Calculations on a sheet of 2H-NbTe<sub>2</sub> (1L) with r2SCAN+D3(BJ) yield an average distance from each atom to its closest neighbor of 2.804 Å, a thickness between the outermost atoms of 3.646 Å and a length of lattice vector a of 3.691 Å.

Calculations on a beta1-Ni<sub>3</sub>Si(311) slab (film thickness 7.3 Å) with r2SCAN yield an average distance from each atom to its closest neighbor of 2.322 Å, a separation of the film's two opposite outermost atomic planes of 6.138 Å and a minimum distance between any two atoms of 2.263 Å.

Calculations on an AgCl(100) slab [#136] (film thickness 10.6 Å) with PBEsol yield an average distance from each atom to its closest neighbor of 2.500 Å, a separation of the film's two opposite outermost atomic planes of 7.447 Å and a minimum distance between any two atoms of 2.481 Å.

Calculations on an AlAu<sub>6</sub>La<sub>2</sub>(11-20) slab [#164] (film thickness 12.5 Å) with r2SCAN yield an average distance from each atom to its closest neighbor of 2.717 Å, a separation of the film's two opposite outermost atomic planes of 12.38 Å and a minimum distance between any two atoms of 2.519 Å.

With r2SCAN, we obtain for the (110) surface of Ta5W [P4/mmm] (6.9 Å film) an average distance from each atom to its closest neighbor of 2.760 Å, a separation of the film's two opposite outermost atomic planes of 4.537 Å and a minimum distance between any two atoms of 2.718 Å.

With HSE06, we obtain for a Ba<sub>3</sub>Na<sub>3</sub>AsSb<sub>2</sub>(10-10) slab [#189] (film thickness 14.4 Å) an average distance from each atom to its closest neighbor of 3.253 Å, a separation of the film's two opposite outermost atomic planes of 13.07 Å and a minimum distance between any two atoms of 3.146 Å.

With r2SCAN, we obtain for an IrSr<sub>3</sub>N<sub>3</sub>(0001) slab [#176] (film thickness 13.1 Å) an average distance from each atom to its closest neighbor of 2.201 Å, a separation of the film's two opposite outermost atomic planes of 10.52 Å and a minimum distance between any two atoms of 1.853 Å.

With HSE06, we obtain for a HgFr<sub>2</sub>F<sub>2</sub>Cl<sub>2</sub>(100) slab [#139] (film thickness 9.9 Å) an average distance from each atom to its closest neighbor of 2.578 Å, a separation of the film's two opposite outermost atomic planes of 7.627 Å and a minimum distance between any two atoms of 2.350 Å.